DFT results

* Sc2Cu3In2 [R-3m]: r²SCAN+SOC cell volume per atom 18.3 Å³/atom
* Mg2Cd3SSe4 [R3m]: r²SCAN theoretical electronic band gap 1.60 eV
* Na2TeF6 [No. 162]: r²SCAN electron band mass 1.21 mₑ
* CsMgZn3As3 [Pmm2]: r²SCAN minimum optical phonon frequency ω_min at the Γ point (imaginary modes negative) 46.15 cm⁻¹